Computed values

Crystal; Theory; Remark; Vibrational thermal conductivity at 600 K in the Allen–Feldman model [W m-1 K-1]
amorphous Si83Ca17 oxide; r2SCAN+rVV10; "a learned potential made the glass; this method failed its lab check; its conductivities tend to be low"; 1.04